Relaxed structures from a DFT study of the etch step (*N)2(*NH)SiCl + HF(g) → (*N)2(*NH)SiF + HCl(g) (HF replacing Cl) on β-Si3N4(0001) with 6.0 NH2 and 6.0 NH per nm²

They can include metastable forms, forms that only their symmetry keeps from distorting, and reference structures, such as a clean host or a free molecule. Many lattices were held, and may come from another functional. Learned potentials proposed many of the starting structures, and made any amorphous part.

A slab (1 Cl, 1 F, 44 H, 68 N and 45 Si atoms), relaxed in r2SCAN+rVV10 with the first 60 atoms held:
159
Lattice="13.1581 0 0 -6.5791 11.3953 0 0 0 25" pbc="T T F"
H 10.907 0.976 6
H 6.859 1.361 6
H 1.971 1.461 6
H 4.328 4.775 6
H 0.28 5.159 6
H 8.55 5.26 6
H -2.251 8.573 6
H 6.859 8.958 6
H 1.971 9.058 6
H 4.546 1.866 6.36
H -0.657 2.727 6.36
H 9.269 3.005 6.359
H -2.033 5.664 6.36
H 5.922 6.525 6.36
H 2.689 6.803 6.359
H 4.546 9.463 6.36
H -0.657 10.323 6.36
H -3.89 10.602 6.359
N 8.772 0 7.197
Si 10.487 0.212 7.197
Si 7.731 1.379 7.197
Si 1.52 2.207 7.197
N -0.203 2.392 7.197
N 4.609 2.426 7.197
N 8.752 2.779 7.197
N 2.193 3.798 7.197
Si 3.908 4.011 7.197
Si 1.152 5.177 7.197
Si 8.099 6.006 7.197
N -1.97 6.225 7.197
N 6.376 6.191 7.197
N 2.173 6.577 7.197
N -4.386 7.597 7.197
Si -2.672 7.809 7.197
Si 7.731 8.975 7.197
Si 1.52 9.804 7.197
N -0.203 9.989 7.197
N 4.609 10.023 7.197
N -4.406 10.375 7.197
N 4.386 0 8.649
N 10.985 1.02 8.649
N 1.97 1.372 8.649
N 6.783 1.406 8.649
Si 5.059 1.591 8.649
Si -1.152 2.42 8.649
Si 9.251 3.586 8.649
N -2.193 3.799 8.649
N 4.406 4.818 8.649
N 0.203 5.205 8.649
N 8.549 5.171 8.649
Si -1.52 5.389 8.649
Si 5.427 6.218 8.649
Si 2.672 7.384 8.649
N 4.386 7.597 8.649
N -2.173 8.617 8.649
N 1.97 8.969 8.649
N 6.782 9.003 8.649
Si 5.059 9.188 8.649
Si -1.152 10.017 8.649
Si -3.908 11.183 8.649
N 8.775 -0.001 10.129
Si 10.494 0.198 10.102
Si 7.742 1.39 10.101
Si 1.507 2.21 10.097
N -0.218 2.384 10.097
N 4.617 2.415 10.095
N 8.763 2.791 10.093
N 2.19 3.798 10.123
Si 3.911 4.001 10.102
Si 1.156 5.19 10.101
Si 8.088 6.007 10.104
N -1.964 6.21 10.094
N 6.361 6.192 10.096
N 2.177 6.591 10.093
N -4.386 7.6 10.13
Si -2.663 7.797 10.103
Si 7.737 8.986 10.1
Si 1.505 9.806 10.101
N -0.218 9.99 10.093
N 4.617 10.008 10.094
N -4.404 10.393 10.093
Si -3.899 11.195 11.549
N 4.395 0.005 11.639
N 10.998 0.99 11.561
N 1.963 1.378 11.561
N 6.803 1.417 11.555
Si 5.085 1.59 11.552
Si -1.167 2.401 11.556
Si 9.247 3.604 11.554
N -2.19 3.793 11.646
N 4.4 4.805 11.554
N 0.212 5.219 11.552
N 8.543 5.179 11.554
Si -1.508 5.384 11.558
Si 5.411 6.206 11.554
Si 2.658 7.401 11.554
N 4.377 7.594 11.64
N -2.162 8.596 11.556
N 1.948 8.976 11.555
N 6.788 9.015 11.558
Si 5.066 9.176 11.552
Si -1.162 10.002 11.556
N -0.159 2.414 12.943
N 4.577 2.465 12.929
N 8.762 2.722 12.933
N -2.017 6.247 12.94
N 6.423 6.208 12.918
N 2.162 6.532 12.938
N -0.163 10.016 12.941
N 4.547 10.025 12.948
N -4.378 10.307 12.908
Si 10.476 0.219 13.026
Si 7.73 1.365 13.02
Si 1.527 2.247 12.981
Si 3.907 4.034 13.027
Si 1.136 5.17 13.016
Si 8.113 5.997 13.028
Si -2.68 7.821 13.024
Si 7.753 8.959 12.992
Si 1.529 9.805 13.021
N 2.196 3.809 13.14
N 8.77 7.591 13.168
N 2.192 11.391 13.181
H 9.515 2.687 13.622
H -0.497 3.092 13.628
H -2.435 5.623 13.632
H 2.919 6.485 13.622
H 4.045 9.396 13.583
H -3.679 10.334 13.647
H -0.515 10.679 13.632
H 4.354 1.848 13.703
H 5.998 6.585 13.76
H 5.966 9.664 14.284
N 10.927 1.115 14.427
N 6.737 1.31 14.435
N 0.149 5.061 14.422
N 8.658 5.179 14.443
N -2.249 8.712 14.438
N 2.104 8.975 14.419
H 8.357 4.216 14.528
N 4.288 4.905 14.454
N 6.8 9.101 14.481
H 11.908 1.304 14.58
H 6.172 2.124 14.638
H -0.525 5.79 14.605
H 1.803 8.023 14.57
H -1.268 8.9 14.589
H 5.22 5.154 14.75
Cl 2.019 1.312 14.799
H 7.358 9.636 15.144
H 6.495 7.915 15.179
H 10.475 0.819 15.283
H 7.231 1.013 15.266
H 3.704 4.697 15.252
H 0.616 4.751 15.264
H 8.389 5.696 15.275
H -2.691 8.373 15.283
H 2.098 9.511 15.277
F 6.311 7.005 15.677
